Simulation summary

r²SCAN+rVV10//rev-vdW-DF2 predicts that the reaction Ru(C6H6)(chd)* → Ru(cyclo[CCHCHCHCHCH])(chd)* + H* on Ru(0001) precovered with 7.5 O per nm² (1.59 nm² cell, chd: 1,3-cyclohexadiene) (remark: the same calculation in rev-vdW-DF2 missed its lab check on clean surfaces' barriers; the barrier may be too high, as the path starts above the reactants' lowest state; any barrier to entering the layer is left out) has a transition-state energy relative to the gas-phase reactant of -0.72 eV.

RPBE//rev-vdW-DF2 predicts that the surface reaction CH3OH(ad) → CH2OH(ad) + H(ad) on ethylbenzene-modified Mo(110) (1.7 molecules nm⁻²) (1.75 nm² cell, PhEt: ethylbenzene) (remark: the search may have missed a lower arrangement of the layer; any barrier to entering the layer is left out) has a transition-state energy relative to the gas-phase reactant of 1.02 eV.